Calculated properties

According to r2SCAN meta-GGA, Si at the Σ7 (321)[-111] symmetric tilt grain boundary in fcc Ir (most stable site, one solute atom per 0.83 nm²) has a smallest Si-Ir spacing around the Si solute of 2.42 Å, a Bader charge of solute Si of 1.23 e and a Voronoi cell volume of the Si solute of 13.8 Å^3.
According to transition-state theory on optB88-vdW//r2SCAN+rVV10, the reaction HfCp2Me2 → Hf(C5H5)2Me* + Me* (HfCp2Me2 = bis(cyclopentadienyl)dimethylhafnium) at a full inhibitor layer of 3-hexyne (bound by hexyne → C6H9* + ½ H2; 3.4 per nm²), less one molecule per cell, on clean (110) facet of W (1.48 nm² cell, gas at 10 Pa) (remark: not checked against measurements; from a constrained structure, not a true saddle; with estimated vibrations) has an Arrhenius activation energy of the reaction from the adsorbed state at 250 °C of 2.99 eV, a log10(k/s⁻¹) from the adsorbed state at 250 °C of -18.8 and a log₁₀ of the forward reaction rate per surface site (s⁻¹) at 250 °C, back reaction ignored of -24.5.